| compound | case | theory | remark | result |
|---|---|---|---|---|
| reaction Ru(cymene)(tmm)* → Ru(CH2C(CH)CH2)(cymene)* + H* on Ru(0001) precovered with 5.0 H per nm² | 1.59 nm² cell, cymene: p-cymene, tmm: trimethylenemethane | rev-vdW-DF2 | this method missed its lab check on clean surfaces' barriers; the search may have missed a lower arrangement of the layer | energy barrier for the surface reaction from the adsorbed initial state 0.65 eV |
| SiHBr(a) → SiBr(a) + H(a) on the Mo(321) facet | - | RPBE//rev-vdW-DF2 | the path may rise further; only an estimate, as no saddle converged; the top lies below the separated reactants or products | energy barrier for the surface reaction from the adsorbed initial state 0.02 eV |
| the reaction HCO* → CH* + O* on Rh(111) precovered with 4.0 CHC per nm² | 1.01 nm² cell | r²SCAN+rVV10//rev-vdW-DF2 | the same calculation in rev-vdW-DF2 missed its lab check on clean surfaces' barriers; the surface itself rearranges; the layer rearranges into a lower form than its reference; counts from the reactant's rearranged layer; the slab's lower magnetic state isn't used | energy barrier for the surface reaction from the adsorbed initial state 1.66 eV |
| the reaction H2* → 2 H* on Ir(211) | - | RPBE//rev-vdW-DF2 | it probably has a faster way to split; the saddle is mainly another motion than the bond's breaking | energy barrier for the surface reaction from the adsorbed initial state 0.23 eV; saddle-point energy with respect to the gaseous reactant 0.24 eV |